First-principles data

Within ωB97M-V//ωB97X-D3(BJ), the gas-phase dissociative electron attachment e⁻ + ZnMeBr → ZnBr⁻ + CH3 (remark: not checked against measurements) is found to have a thermochemical threshold at 0 K of 0.93 eV.

Within r2SCAN-D4//ωB97X-D3(BJ), the gas-phase ion-pair formation e⁻ + RuCp(dmpd) → Ru(dmpd)⁺ + Cp⁻ + e⁻ (dmpd: 2,4-dimethylpentadienyl) (remark: not checked against measurements) is found to have a thermochemical threshold at 0 K of 9.06 eV.

the gas-phase dissociative ionization e⁻ + MeCH=NH → CH2CHNH + H⁺ + 2 e⁻ (parent molecule: ethanimine) was studied in PBE0-D3(BJ)//ωB97X-D3(BJ), where its thermochemical threshold at 0 K equals 17.37 eV.

the dissociative attachment process e + RhClBr2 → Cl + RhBr2⁻ in the gas phase was studied in B2GP-PLYP-D3(BJ)//ωB97X-D3(BJ) (remark: not checked against measurements; a ground state's spin is unsure), where its thermochemical threshold at 0 K equals -1.09 eV.

the gas-phase dissociative ionization e⁻ + SiEtCl2 → SiCl2 + C2H5⁺ + 2 e⁻ was studied in r2SCAN-D4//ωB97X-D3(BJ) (remark: not checked against measurements), where its thermochemical threshold at 0 K equals 10.24 eV.

the gas-phase dissociative ionization e⁻ + ZrF3(NMe2) → ZrF3⁺ + NMe2 + 2 e⁻ was studied in ωB97M-V//ωB97X-D3(BJ) (remark: not checked against measurements), where its thermochemical threshold at 0 K equals 11.73 eV.

Within ωB97M-V//ωB97X-D3(BJ), the gas-phase dissociative electron attachment e⁻ + SiH3(OSiMe3) → SiH3 + OSiMe3⁻ (remark: not checked against measurements) is found to have a thermochemical threshold at 0 K of 2.61 eV.

Within B2GP-PLYP-D3(BJ)//ωB97X-D3(BJ), the gas-phase dissociative electron attachment e⁻ + SiMe2(SiMe3) → SiMe(SiMe3)⁻ + CH3 (remark: not checked against measurements) is found to have a thermochemical threshold at 0 K of 1.82 eV.

Within B2GP-PLYP-D3(BJ)//ωB97X-D3(BJ), the gas-phase dissociative ionization e⁻ + SnCl3(OSiMe3) → SnCl2(OSiMe3) + Cl⁺ + 2 e⁻ (remark: not checked against measurements) is found to have a thermochemical threshold at 0 K of 16.46 eV.

Within PBE0-D3(BJ)//ωB97X-D3(BJ), the dissociative attachment process e + GeBr2I → I + GeBr2⁻ in the gas phase (remark: not checked against measurements) is found to have a thermochemical threshold at 0 K of -0.61 eV.

the PF3⁻ + Fe DEA channel of gaseous Fe(PF3) was studied in ωB97M-V//ωB97X-D3(BJ) (remark: not checked against measurements; a ground state's spin is unsure), where its thermochemical threshold at 0 K equals 0.13 eV.

Within B2GP-PLYP-D3(BJ)//ωB97X-D3(BJ), the dissociative (e,2e) reaction of gas-phase WO2I2 leading to neutral WOI2 and the O⁺ ion (remark: not checked against measurements) is found to have a thermochemical threshold at 0 K of 20.94 eV.

Within CCSD(T)//ωB97X-D3(BJ), the dissociative (e,2e) reaction of gas-phase YH2(NH2) leading to neutral YH(NH2) and the H⁺ ion (remark: not checked against measurements) is found to have a thermochemical threshold at 0 K of 16.68 eV.

the gas-phase dissociative electron attachment e⁻ + GaHMe → GaH + CH3⁻ was studied in ωB97M-V//ωB97X-D3(BJ) (remark: not checked against measurements), where its thermochemical threshold at 0 K equals 1.38 eV.

Within ωB97M-V//ωB97X-D3(BJ), dissociative electron ionisation of an isolated SeH(CF3) molecule into Se(CF3)⁺, atomic hydrogen and 2 outgoing electrons (remark: not checked against measurements) is found to have a thermochemical threshold at 0 K of 13.22 eV.

Within PBE0-D3(BJ)//ωB97X-D3(BJ), the gas-phase dissociative ionization e⁻ + TaF5(PMe3) → TaF5⁺ + PMe3 + 2 e⁻ (remark: not checked against measurements) is found to have a thermochemical threshold at 0 K of 14.56 eV.

the gas-phase dissociative electron attachment e⁻ + SnCl2(OMe) → SnCl(OMe) + Cl⁻ was studied in r2SCAN-D4//ωB97X-D3(BJ) (remark: not checked against measurements), where its thermochemical threshold at 0 K equals -1.58 eV.

Within PBE0-D3(BJ)//ωB97X-D3(BJ), gas-phase W(C6H6)(CO)⁺ production via e⁻ + W(C6H6)(CO)2 → W(C6H6)(CO)⁺ + CO + 2e⁻ (remark: not checked against measurements) is found to have a thermochemical threshold at 0 K of 9.09 eV.

the gas-phase ion-pair formation e⁻ + GeMeF2 → GeF2⁻ + CH3⁺ + e⁻ was studied in ωB97M-V//ωB97X-D3(BJ) (remark: not checked against measurements), where its thermochemical threshold at 0 K equals 9.97 eV.

the gas-phase dissociative electron attachment e⁻ + ZrMe → Zr + CH3⁻ was studied in B2GP-PLYP-D3(BJ)//ωB97X-D3(BJ) (remark: not checked against measurements; a ground state's spin is unsure; spin-contaminated; an atom's spin-orbit lowering may be too small), where its thermochemical threshold at 0 K equals 2.55 eV.

Within PBE0-D3(BJ)//ωB97X-D3(BJ), gas-phase dissociative attachment (e + Mo(OH) → OH + Mo⁻) (remark: not checked against measurements) is found to have a thermochemical threshold at 0 K of 3.12 eV.

Within ωB97M-V//ωB97X-D3(BJ), the gas-phase dissociative ionization e⁻ + GaMeCl → GaMe + Cl⁺ + 2 e⁻ (remark: not checked against measurements) is found to have a thermochemical threshold at 0 K of 15.87 eV.

Within B2GP-PLYP-D3(BJ)//ωB97X-D3(BJ), gas-phase NO⁺ formation via e⁻ + Rh(CO)(NO) → Rh(CO) + NO⁺ + 2e⁻ (remark: not checked against measurements) is found to have a thermochemical threshold at 0 K of 12.12 eV.

the gas-phase dissociative electron attachment e⁻ + Ge(OEt)2 → Ge(OEt) + OEt⁻ was studied in r2SCAN-D4//ωB97X-D3(BJ) (remark: not checked against measurements), where its thermochemical threshold at 0 K equals 2.26 eV.

Within r2SCAN-D4//ωB97X-D3(BJ), dissociative electron ionisation of an isolated HfOF2 molecule into HfOF⁺, atomic fluorine and 2 outgoing electrons (remark: not checked against measurements) is found to have a thermochemical threshold at 0 K of 14.14 eV.

Within PBE0-D3(BJ)//ωB97X-D3(BJ), dissociative electron ionisation of an isolated SbFBr2 molecule into SbBr2⁺, atomic fluorine and 2 outgoing electrons (remark: not checked against measurements) is found to have a thermochemical threshold at 0 K of 12.49 eV.

Within PBE0-D3(BJ)//ωB97X-D3(BJ), the polar dissociation of an isolated CoO(OH)2 molecule to Co(OH)2⁺ and O⁻ by electron impact (remark: not checked against measurements) is found to have a thermochemical threshold at 0 K of 10.09 eV.

the gas-phase DEA pathway of Co(SiH3)(CO) with Co(SiH3)⁻ as the ionic fragment and CO as the neutral fragment was studied in B2GP-PLYP-D3(BJ)//ωB97X-D3(BJ) (remark: not checked against measurements; a ground state's spin is unsure; an electronic state is unsure), where its thermochemical threshold at 0 K equals 1.33 eV.

the gas-phase ion-pair formation e⁻ + TiCp2Cl → TiCp2⁺ + Cl⁻ + e⁻ was studied in B2GP-PLYP-D3(BJ)//ωB97X-D3(BJ) (remark: not checked against measurements), where its thermochemical threshold at 0 K equals 6.58 eV.

the dissociative attachment process e + TaCl2Br2 → Cl + TaClBr2⁻ in the gas phase was studied in r2SCAN-D4//ωB97X-D3(BJ) (remark: not checked against measurements), where its thermochemical threshold at 0 K equals 3.01 eV.

Within PBE0-D3(BJ)//ωB97X-D3(BJ), dissociative electron ionisation of an isolated WH2Cl4 molecule into WH2Cl3⁺, atomic chlorine and 2 outgoing electrons (remark: not checked against measurements) is found to have a thermochemical threshold at 0 K of 10.93 eV.

Within r2SCAN-D4//ωB97X-D3(BJ), the gas-phase dissociative ionization e⁻ + c-C4H7F → C4H7⁺ (SMILES [CH]1CCC1) + F + 2 e⁻ (parent molecule: fluorocyclobutane) is found to have a thermochemical threshold at 0 K of 11.79 eV.